Computed values

r2SCAN run on Lu₃LaS₄ [#139] finished: total magnetic moment per atom = 0.0 μB/atom
HSE06 run on Na4Li11Nb5O20 [Pmn21] finished: total magnetic moment per atom = 0.0 μB/atom
r2SCAN run on AuNa₅As₂ [#194] finished: cell volume per atom = 25 Å³/atom
a learned potential, on a structure that the potential relaxed and DFT didn't run on LiSrGaH6 [F-43m] finished: mean atomic volume of the structure optimised with a machine-learned potential and not with DFT = 10.87 Å³/atom, formation energy from a machine-learning potential on its own relaxed structure without DFT relaxation = -0.232 eV atom⁻¹, ΔE_MLIP vs. competing phases (MLIP-relaxed, not DFT-relaxed) = 120 meV atom⁻¹